Calculated properties

RPBE//rev-vdW-DF2 gives the reaction 10/3 RhAl(s) + Rh(Me-amd)(CO)2(g) → 2/3 Al2O3(s) + 2 AlN(s) + 13/3 Rh(s) + 15/4 C(s) + 9/4 CH4(g) (Me-amd: N,N'-dimethylacetamidinate) (remark: this method missed its lab check, putting depositions too far uphill) an electronic reaction energy of -5.64 eV, a reaction free energy with each gas at 1 bar (200 °C) of -5.60 eV, a reaction free energy with each gas at 1 bar (300 °C) of -5.56 eV and a reaction free energy with each gas at 1 bar (400 °C) of -5.52 eV.
r2SCAN+rVV10//rev-vdW-DF2 predicts that the reaction Ir(CH2CHCHCH2)Cp(g) → Ir(s) + 9/2 C2H2(g) + H2(g) (remark: this method missed its lab check, putting depositions too far uphill) has an electronic reaction energy of 9.44 eV, a reaction free energy with each gas at 1 bar (200 °C) of 5.39 eV, a reaction free energy with each gas at 1 bar (300 °C) of 4.66 eV and a reaction free energy with each gas at 1 bar (400 °C) of 3.93 eV.
r2SCAN+rVV10//rev-vdW-DF2 predicts that the reaction Mo(N(CH3)2)4(g) + 3 Zn(C2H5)2(g) → Mo(s) + 3 Zn(g) + HN(CH3)2(g) + 15/2 C2H4(g) + 3 HCN(g) + 7 H2(g) (remark: this method missed its lab check, putting depositions too far uphill) has an electronic reaction energy of 14.62 eV, a reaction free energy with each gas at 1 bar (200 °C) of 1.50 eV, a reaction free energy with each gas at 1 bar (300 °C) of -0.82 eV and a reaction free energy with each gas at 1 bar (400 °C) of -3.14 eV.
r2SCAN+rVV10//rev-vdW-DF2 predicts that the reaction 2 Rh(acac)3(g) + 9 Al(CH3)3(g) → Rh2Al9(s) + 6 CH3CHCH2(g) + 6 C2H4(g) + 15/2 C2H2(g) + 12 CO(g) + 24 H2(g) (acac: acetylacetonate) (remark: this method missed its lab check, putting depositions too far uphill) has an electronic reaction energy of 45.91 eV, a reaction free energy with each gas at 1 bar (200 °C) of 12.59 eV, a reaction free energy with each gas at 1 bar (300 °C) of 6.84 eV and a reaction free energy with each gas at 1 bar (400 °C) of 1.09 eV.
optB88-vdW//rev-vdW-DF2 predicts that the reaction 7/4 TiI4(g) + 1/2 Si2Cl6(g) + 7/2 H2(g) → TiSi(s) + 3/4 TiCl4(g) + 7 HI(g) (remark: this method missed its lab check, putting depositions too far uphill) has an electronic reaction energy of 5.37 eV, a reaction free energy with each gas at 1 bar (200 °C) of 3.75 eV, a reaction free energy with each gas at 1 bar (300 °C) of 3.46 eV and a reaction free energy with each gas at 1 bar (400 °C) of 3.18 eV.
RPBE//rev-vdW-DF2 predicts that the reaction NiCp2(g) + 2 SiH3Cl(g) → NiSi(s) + 2 CpH(g) + SiCl2(g) + 2 H2(g) (remark: this method missed its lab check, putting depositions too far uphill) has an electronic reaction energy of -0.61 eV, a reaction free energy with each gas at 1 bar (200 °C) of -1.80 eV, a reaction free energy with each gas at 1 bar (300 °C) of -2.05 eV and a reaction free energy with each gas at 1 bar (400 °C) of -2.29 eV.
rev-vdW-DF2 predicts that the reaction Ta(N(CH3)2)5(g) + 3/2 [AlH(CH3)2]3(g) → Al3Ta(s) + 3/2 Al(CH3)3(g) + 5 CH3NCH2(g) + 5/2 H2(g) + 9/2 CH4(g) (remark: this method missed its lab check, putting depositions too far uphill) has an electronic reaction energy of 4.62 eV, a reaction free energy with each gas at 1 bar (200 °C) of -3.27 eV, a reaction free energy with each gas at 1 bar (300 °C) of -4.75 eV and a reaction free energy with each gas at 1 bar (400 °C) of -6.23 eV.
r2SCAN+rVV10//rev-vdW-DF2 gives the reaction CoCp(CO)2(g) + SiHCl3(g) + 3/2 H2(g) → CoSi(s) + CpH(g) + 2 CO(g) + 3 HCl(g) (remark: this method missed its lab check, putting depositions too far uphill) an electronic reaction energy of 3.02 eV, a reaction free energy with each gas at 1 bar (200 °C) of 1.23 eV, a reaction free energy with each gas at 1 bar (300 °C) of 0.87 eV and a reaction free energy with each gas at 1 bar (400 °C) of 0.51 eV.